gaseous W(O)H(OiPr), name: hydrido(isopropoxo)oxotungsten by ωB97M-V//ωB97X-D3(BJ) (remark: not checked against measurements) → IE_ad 7.63 eV
reaction 10 TaN(s) + (CH3)2NNH2(g) → 2 Ta5N6(s) + 2 CH4(g) by optB88-vdW//rev-vdW-DF2 (remark: not checked against measurements) → ΔE_rxn (electronic) -3.68 eV, ΔrG at 200 °C, pi = 1 bar for every gas -4.66 eV, ΔrG at 300 °C, pi = 1 bar for every gas -4.81 eV, ΔrG at 400 °C, pi = 1 bar for every gas -4.95 eV